Formula; Case; Functional; Remark; Si-29 contact hyperfine constant [MHz]; Anisotropic part b of the silicon-29 hyperfine interaction (where A∥ = a + 2b) [MHz]
diamond cubic Si; complex of Al on a lattice site and interstitial Ni (Al(Si)–Ni(i)), charge 0, spin 1/2, about Cs symmetry, nucleus: Si with 4 Si at 2.36 Å, 5.88 Å from the atom with the most spin, mean of 2 alike; PBEsol on HSE06 geometries; the isotropic part lacks core polarization; -9.16; -2.51